Computed values

r2SCAN+D3(BJ) run on vanadium oxymonochloride [Pmmn], +2.25% equibiaxial strain in (001), other strain components zero finished: minimum optical phonon frequency ω_min at the Γ point (imaginary modes negative) = -396.4 cm-1
WC+SOC run on CoNiSi₄ [P4/mmm] finished: computed band gap E_g = 0.00 eV
RPBE+D3 run on gallium(III) antimonide, in the InSb lattice (remark: doubtful) finished: G_H = 21.96 GPa, isotropic Young's modulus in the Voigt–Reuss–Hill (VRH) scheme = 44.98 GPa, elastic stiffness coefficient c11 = 38.95 GPa, elastic stiffness coefficient c12 = 4.16 GPa, elastic stiffness coefficient c44 = 25.66 GPa, ν_VRH = 0.024; vs lab value: unstrained GaSb (phase not stated): shear modulus = 34.2 GPa (isotropic average); unstrained GaSb (sphalerite, F-43m): Poisson's ratio = 0.3; unstrained GaSb (zincblende, F-43m): Young's modulus = 88 GPa (isotropic polycrystal average)
DFT (LDA) run on AsIPbSr [Pmm2], at a pressure of 2 GPa (remark: doubtful: the gap is so narrow that the bands may be crossed or inverted) finished: computed minimum vertical band gap = 0.975 eV
DFT (PBEsol) run on orthorhombic magnesium silicon nitride, +2% (010) biaxial strain finished: volume per atom = 10.9 A^3/atom
TPSS run on PdPtS₂ [P3̄m1] finished: near-Fermi-level density of states (DOS, window half-width ≈ 0.2 eV) = 0.422 states/eV per atom, Fermi-surface average of v_F = 3.919 10⁵ m/s
DFT (LDA) run on Li5AgCl6 [C2/m], +2% biaxial strain in the (010) plane, other dimensions held finished: average nearest-neighbor distance ⟨d_NN⟩ = 2.530 Å, shortest center-to-vertex distance in the Cl coordination polyhedron = 2.492 Å, distance from chlorine to the furthest atom in its first coordination sphere = 2.674 Å
GW (G0W0 from LDA) run on tetragonal lead(II) titanate [P4mm] finished: computed band gap E_g = 3.49 eV
DFT (PBEsol) run on C₂CdMgSc₆ [Fm3̄m], +3% equibiaxial strain in (001), other strain components zero finished: near-Fermi-level density of states (DOS, window half-width ≈ 0.2 eV) = 1.271 states/eV per atom, strain energy = 19.23 meV/atom, mean biaxial stress (tension positive) = 5.514 GPa
DFT (r2SCAN) run on GeBi2Sb2S7 [P3m1] finished: CBM effective mass = 0.23 m_0
DFT (PBEsol) run on Ag₂CoSn [Pm] finished: mass density = 9.968 g/cm³, average nearest-neighbor distance ⟨d_NN⟩ = 2.643 Å, unit-cell edge length a = 4.928 Å, unit-cell edge length b = 4.577 Å, c-axis length = 5.810 Å, interaxial angle β in the conventional cell = 90.48 deg
LAK run on D022-Ga₃Ti, +1.6% (100) biaxial strain finished: near-Fermi-level density of states (DOS, window half-width ≈ 0.2 eV) = 0.307 states/eV per atom, Fermi-surface average of v_F = 6.446 10⁵ m/s
PET-OMAD-S (machine-learned potential) run on CHf₂N [C2/m], atomic ordering with P3̄m1 symmetry finished: volume per atom = 11.9 A^3/atom
HSE06@PBE run on tungsten(IV) telluride, 2D sheet finished: computed band gap E_g = 1.41 eV
SCAN run on ZrTi3O8 [Pm], -2% uniaxial strain along [100] finished: computed band gap E_g = 3.45 eV
DFT (PBEsol) run on S₂SnTaTe₂, 2D sheet finished: near-Fermi-level density of states (DOS, window half-width ≈ 0.2 eV) = 0.334 states/eV per atom
DFT (PBEsol) run on Mg2AsF [R-3m], at 10 GPa finished: mass density = 4.105 g/cm³, average nearest-neighbor distance ⟨d_NN⟩ = 2.132 Å, mean radius of the first coordination shell around the magnesium site = 2.676 Å
PBE+D3(BJ) run on AsCd₂PTe₆ [Cm], +1.5% strain applied along the [010] axis finished: volume per atom = 30.7 A^3/atom
DFT (PBEsol) run on FeLi₂P₂S₆ [P312], +1.5% (0001) biaxial strain finished: computed band gap E_g = 0.00 eV
DFT (PBE) run on Al₃IrMn₃Sn [P6̄m2], -2.4% (0001) biaxial strain (remark: doubtful) finished: near-Fermi-level density of states (DOS, window half-width ≈ 0.2 eV) = 0.668 states/eV per atom, DOS spin polarization near E_F = -3.54 %
PET-OMat-S (machine-learned potential) run on CuInSn [I4mm] (remark: without LO-TO splitting) finished: maximum zone-center phonon frequency (no LO-TO splitting) = 115 cm-1
PBE+D3(BJ) run on AuBiFP [P3m1] finished: enthalpy of formation = -0.39 eV/atom
DFT (PBEsol) run on SnGeSi2O8 [Imm2], at 5 GPa finished: volume per atom = 9.2 A^3/atom
r2SCAN+rVV10 run on Co₂IrRuSi₈ [Pmmm] finished: computed band gap E_g = 0.00 eV
WC run on PbZnO2 [P4/nmm] finished: computed minimum vertical band gap = 1.802 eV
PBE+D3(BJ) run on 3R-MoSSe [R3m], -3% biaxial strain in the (0001) plane finished: unit-cell edge length a = 3.120 Å, c-axis length = 18.73 Å, mass density = 6.531 g/cm³, average nearest-neighbor distance ⟨d_NN⟩ = 2.425 Å, shortest center-to-vertex distance in the Mo coordination polyhedron = 2.383 Å, distance from molybdenum to the furthest atom in its first coordination sphere = 2.509 Å
PET-OMat-S (machine-learned potential) run on GeSiTaZr [Pmm2], -0.5% (010) biaxial strain finished: volume per atom = 17.5 A^3/atom
DFT (PBE) run on GeSi [Pmma] finished: minimum optical phonon frequency ω_min at the Γ point (imaginary modes negative) = 99.14 cm-1
PBE+D3(BJ) run on N₂Se₂SnW [P4mm] finished: enthalpy of formation = 0.15 eV/atom
CHGNet 0.3.0 (machine-learned potential) run on CuGeInS₄ [I4̄] finished: volume per atom = 23.0 A^3/atom
optB88-vdW run on Re₂Se₃Te [P3̄m1] finished: near-Fermi-level density of states (DOS, window half-width ≈ 0.4 eV) = 0.890 states/eV per atom
DFT (PBEsol) run on bismuth oxytelluride [I4/mmm] finished: volume per atom = 19.9 A^3/atom